Computed values

crystal; case; method; remark; isotropic average Tr(A)/3 of the ⁶⁹Ga hyperfine tensor [MHz]; gallium-69 principal hyperfine value of least magnitude [MHz]; principal ⁶⁹Ga hyperfine coupling constant of intermediate magnitude [MHz]; largest-magnitude ⁶⁹Ga A-tensor principal component [MHz]
amorphous In-Ga-Zn oxide (In:Ga:Zn = 1:3:2); "Ga atom (neighbours O at 1.82, 1.86, 1.89 and 2.00 Å; nearest metal Ga at 2.84 Å; 1.82 Å from the defect) at an O vacancy (charge +1; the missing O was bonded to 2 Ga and 1 Zn; nearest metals Ga at 1.7 Å, Ga at 1.8 Å, Zn at 2.0 Å, Ga at 2.7 Å and Zn at 3.4 Å)"; HSE06 on r2SCAN geometries; "not checked against measurements; a learned potential made the glass; this method's Ga and In couplings were 30 to 70% too small in two measured radicals; the isotropic part lacks core polarization; this form is never the stable one in HSE06"; 63.8; 51.8; 54.3; 85.3
amorphous gallium-zinc oxide (2:1 Ga:Zn); "Ga atom (neighbours O at 1.84, 1.90 and 1.91 Å; nearest metal Ga at 2.82 Å; 1.92 Å from the defect) with the most spin in its sphere at an O vacancy holding one H (charge 0; as H on metal; the missing O was bonded to 3 Ga; nearest metals Ga at 1.7 Å, Ga at 1.9 Å, Ga at 2.2 Å, Zn at 3.1 Å and Ga at 3.1 Å)"; HSE06 on r2SCAN geometries; "not checked against measurements; a learned potential made the glass; this method's Ga and In couplings were 30 to 70% too small in two measured radicals; the isotropic part lacks core polarization; this form is never the stable one in HSE06"; 2484; 2414; 2414; 2623
low-density amorphous structure of InGaZnO₄ at 4.75 grams per cubic centimetre; "Ga atom (neighbours O at 1.83, 1.85 and 1.89 Å; nearest metal Ga at 2.90 Å; 1.66 Å from the defect) with the most spin in its sphere at an O vacancy (charge +1; the missing O was bonded to 2 Ga and 1 Zn; nearest metals Ga at 1.7 Å, Ga at 1.9 Å, Zn at 2.3 Å, Ga at 3.6 Å and In at 3.8 Å)"; r²SCAN; "not checked against measurements; a learned potential made the glass; this method's Ga and In couplings were 30 to 70% too small in two measured radicals; the isotropic part lacks core polarization; this form is never the stable one in HSE06"; 1028; 979; 981; 1124
amorphous gallium-zinc oxide (5:1 Ga:Zn); "Ga atom (neighbours O at 1.92, 1.94, 1.96, 2.01 and 2.02 Å; nearest metal Ga at 3.00 Å; 3.81 Å from the defect) at an O vacancy (charge +1; the missing O was bonded to 2 Ga and 1 Zn; nearest metals Ga at 1.6 Å, Ga at 1.7 Å, Zn at 2.2 Å, Ga at 2.9 Å and Ga at 3.2 Å)"; r²SCAN; "not checked against measurements; a learned potential made the glass; this method's Ga and In couplings were 30 to 70% too small in two measured radicals; the isotropic part lacks core polarization; this form is never the stable one in HSE06"; 75.1; 72.1; 73.0; 80.2
amorphous Ga2O3; "Ga atom (neighbours O at 1.90, 1.92, 1.93, 2.00, 2.00 and 2.21 Å; nearest metal Ga at 2.87 Å; 4.72 Å from the defect) at an O vacancy (charge +1; the missing O was bonded to 3 Ga; nearest metals Ga at 1.8 Å, Ga at 1.9 Å, Ga at 2.2 Å, Ga at 3.4 Å and Ga at 3.5 Å)"; HSE06 on r2SCAN geometries; "not checked against measurements; a learned potential made the glass; this method's Ga and In couplings were 30 to 70% too small in two measured radicals; the isotropic part lacks core polarization; this form is never the stable one in HSE06"; 34.6; 33.1; 33.2; 37.6
amorphous gallium-zinc oxide (1:1 Ga:Zn); "Ga atom (neighbours O at 1.83, 1.86 and 1.92 Å; nearest metal Zn at 2.84 Å; 1.91 Å from the defect) with the most spin in its sphere at an O vacancy holding one H (charge 0; as H on metal; the missing O was bonded to 2 Ga and 1 Zn; nearest metals Zn at 1.8 Å, Ga at 1.9 Å, Ga at 2.1 Å, Zn at 3.4 Å and Ga at 3.5 Å)"; HSE06 on r2SCAN geometries; "not checked against measurements; a learned potential made the glass; this method's Ga and In couplings were 30 to 70% too small in two measured radicals; the isotropic part lacks core polarization; this form is never the stable one in HSE06"; 2653; 2571; 2573; 2817
amorphous In-Ga-Zn oxide (In:Ga:Zn = 1:2:1); "Ga atom (neighbours O at 1.80, 1.82 and 1.86 Å; nearest metal Ga at 2.83 Å; 1.83 Å from the defect) at an O vacancy (charge +1; the missing O was bonded to 3 Ga; nearest metals Ga at 1.8 Å, Ga at 1.8 Å, Ga at 2.4 Å, Ga at 3.3 Å and Zn at 3.4 Å)"; LAK on r2SCAN geometries; "not checked against measurements; a learned potential made the glass; the isotropic part lacks core polarization; this form is never the stable one in HSE06"; 465; 417; 419; 559
amorphous indium-gallium oxide (1:2 In:Ga); "Ga atom (neighbours O at 1.80, 1.86, 1.87 and 1.87 Å; nearest metal Ga at 3.13 Å; 4.53 Å from the defect) at an O vacancy (charge +1; the missing O was bonded to 3 Ga; nearest metals Ga at 1.8 Å, Ga at 2.3 Å, Ga at 2.7 Å, Ga at 2.9 Å and Ga at 3.0 Å)"; LAK on r2SCAN geometries; "not checked against measurements; a learned potential made the glass; it may ionize in a larger cell; the isotropic part lacks core polarization; this form is never the stable one in HSE06"; 108; 104; 105; 114
amorphous In-Ga-Zn oxide (In:Ga:Zn = 1:3:6); "Ga atom (neighbours O at 1.84, 1.86 and 1.90 Å; nearest metal Zn at 2.68 Å; 3.86 Å from the defect) with the most spin in its sphere at an O vacancy holding one H (charge 0; as H on metal; the missing O was bonded to 1 Ga and 3 Zn; nearest metals Ga at 1.8 Å, Zn at 2.0 Å, Zn at 2.0 Å, Zn at 2.6 Å and In at 3.3 Å)"; LAK on r2SCAN geometries; "not checked against measurements; a learned potential made the glass; the isotropic part lacks core polarization; this form is never the stable one in HSE06"; 2277; 2199; 2199; 2433
amorphous In-Ga oxide (In:Ga = 3:1); "Ga atom (neighbours O at 1.83, 1.84 and 1.84 Å; nearest metal Ga at 2.92 Å; 1.72 Å from the defect) with the most spin in its sphere at an O vacancy (charge +1; the missing O was bonded to 1 In and 2 Ga; nearest metals Ga at 1.7 Å, Ga at 2.2 Å, In at 2.2 Å, In at 3.2 Å and Ga at 3.2 Å)"; LAK on r2SCAN geometries; "not checked against measurements; a learned potential made the glass; the isotropic part lacks core polarization; this form is never the stable one in HSE06"; 1708; 1632; 1633; 1859
amorphous Ga-Zn oxide (Ga:Zn = 1:2); "Ga atom (neighbours O at 1.88, 1.89, 1.94 and 2.30 Å; H at 1.66 Å; nearest metal Zn at 2.96 Å; 1.66 Å from the defect) at an O vacancy holding one H (charge 0; as H on metal; the missing O was bonded to 2 Ga and 1 Zn; nearest metals Zn at 1.9 Å, Ga at 2.0 Å, Ga at 2.0 Å, Zn at 2.5 Å and Ga at 3.3 Å)"; HSE06 on r2SCAN geometries; "not checked against measurements; a learned potential made the glass; it may ionize in a larger cell; this method's Ga and In couplings were 30 to 70% too small in two measured radicals; the isotropic part lacks core polarization; this form is never the stable one in HSE06"; 419; 407; 407; 444
non-crystalline In–Ga–Zn oxide with [In]:[Ga]:[Zn] = 2:1:3; "Ga atom (neighbours O at 1.85, 1.86 and 1.91 Å; nearest metal Zn at 3.07 Å; 1.67 Å from the defect) with the most spin in its sphere at an O vacancy (charge +1; the missing O was bonded to 1 Ga and 2 Zn; nearest metals Ga at 1.7 Å, Zn at 2.0 Å, Zn at 2.1 Å, Zn at 3.0 Å and Ga at 3.5 Å)"; HSE06 on r2SCAN geometries; "not checked against measurements; a learned potential made the glass; this method's Ga and In couplings were 30 to 70% too small in two measured radicals; the isotropic part lacks core polarization; this form is never the stable one in HSE06"; 2040; 1968; 1970; 2182
non-crystalline In–Ga–Zn oxide with [In]:[Ga]:[Zn] = 3:1:2; "Ga atom (neighbours O at 1.80, 1.87 and 1.88 Å; H at 1.67 Å; nearest metal Zn at 3.04 Å; 1.67 Å from the defect) at an O vacancy holding one H (charge 0; as H on metal; the missing O was bonded to 3 In and 1 Ga; nearest metals In at 2.0 Å, Ga at 2.1 Å, In at 2.2 Å, In at 2.3 Å and Zn at 3.2 Å)"; LAK on r2SCAN geometries; "not checked against measurements; a learned potential made the glass; it may ionize in a larger cell; the isotropic part lacks core polarization; this form is never the stable one in HSE06"; 193; 177; 178; 225
non-crystalline In–Ga–Zn oxide with [In]:[Ga]:[Zn] = 2:1:2; "Ga atom (neighbours O at 1.79, 1.86, 1.91 and 1.93 Å; nearest metal Zn at 2.88 Å; 3.27 Å from the defect) at interstitial H (charge 0; as H on metal; nearest metals Zn at 1.7 Å, Zn at 2.0 Å, In at 3.1 Å, Ga at 3.1 Å and Zn at 3.3 Å)"; r²SCAN; "a learned potential made the glass; the structure isn't a minimum in HSE06; this method's Ga and In couplings were 30 to 70% too small in two measured radicals; the isotropic part lacks core polarization; this form is never the stable one in HSE06"; -32.6; -31.6; -32.5; -33.7
non-crystalline In–Ga–Zn oxide with [In]:[Ga]:[Zn] = 2:3:1; "Ga atom (neighbours O at 1.82, 1.83, 1.88 and 1.91 Å; H at 2.19 Å; nearest metal Ga at 3.06 Å; 2.19 Å from the defect) at interstitial H (charge 0; as H on metal; nearest metals Zn at 1.8 Å, Ga at 2.2 Å, In at 2.5 Å, Ga at 3.2 Å and Ga at 3.4 Å)"; r²SCAN; "a learned potential made the glass; the structure isn't a minimum in HSE06; this method's Ga and In couplings were 30 to 70% too small in two measured radicals; the isotropic part lacks core polarization; this form is never the stable one in HSE06"; -71.5; -63.1; -74.7; -76.7
amorphous In-Ga oxide (In:Ga = 1:5); "Ga atom (neighbours O at 1.81, 1.85, 1.87 and 1.89 Å; nearest metal Ga at 3.10 Å; 4.29 Å from the defect) at an O vacancy (charge +1; the missing O was bonded to 4 Ga; nearest metals Ga at 1.9 Å, Ga at 2.1 Å, Ga at 2.4 Å, Ga at 2.4 Å and Ga at 3.2 Å)"; HSE06 on r2SCAN geometries; "not checked against measurements; a learned potential made the glass; this method's Ga and In couplings were 30 to 70% too small in two measured radicals; the isotropic part lacks core polarization; this form is never the stable one in HSE06"; 90.0; 87.0; 87.0; 97.0